DFT results

## a-InGaZnO (In:Ga:Zn = 4:1:1), O atom (bonded to 4 In; 3.40 Å from the defect) at an O vacancy (charge 0; the missing O was bonded to 4 In; nearest metals In at 1.6 Å, In at 2.0 Å, In at 2.2 Å, In at 2.6 Å and Ga at 3.7 Å)
LAK on r2SCAN geometries results
remark: such values missed their lab check; a learned potential made the glass; it may ionize in a larger cell
quadrupole coupling C_Q of ¹⁷O: -2.52 MHz

## interstitial O in non-crystalline In-Ga oxide of metal ratio In:Ga = 3:1, peroxide-type site, coordination in charge state 0: O_a (Ga 1.95 Å, In 2.22 Å), O_b (Ga 1.93 Å, In 2.33 Å)
r2SCAN meta-GGA results
remark: a learned potential made the glass; not checked against measurements, and a related check on crystals missed; one site in one model
transition level above valence band (0/-2): 0.86 eV

## H-covered Si(111) (one H on each first-layer Si) after incorporating 2.6 HF units per nm² of surface, recoil ejection of SiF3 from the surface, single 5.535 eV recoil event, entire SiF3 fragment knocked perpendicularly away from the surface, initially held by 1 Si–Si bond with its Si atom 0.65 Å lower than the highest atom, lateral cell area 1.15 nm², 0 K
r2SCAN molecular dynamics results
magnetic moment within the SiF3's atomic spheres (at 14.8 fs): 0.00 μB
magnetic moment within the SiF3's atomic spheres (at 31.3 fs): 0.00 μB
magnetic moment within the SiF3's atomic spheres (at 50.8 fs): 0.00 μB
magnetic moment within the SiF3's atomic spheres (at 73.3 fs): 0.00 μB
magnetic moment within the SiF3's atomic spheres (at 103.3 fs): 0.34 μB

## a Si dangling bond (backed by two N and one O) near the interface of Si4O5N2 on Si(001), 4.1 Å into the amorphous Si4O5N2 from interface 1, total charge 0, reaction: Si-F + H2O → Si-OH + HF
r2SCAN+rVV10 + transition-state theory with a kT/h prefactor results
remark: one path at one site in one model; an end point may not be fully relaxed; the path dips below its end; the products have a lower arrangement; not checked against measurements
log10 of the zero-point-corrected reverse rate per second (at 125 °C): 3.4
log10 of the zero-point-corrected reverse rate per second (at 400 °C): 7.5